First-principles data

According to r2SCAN+rVV10, Rb3Ga5As14 (space group P23) has a cell volume per atom of 25 Å³/atom.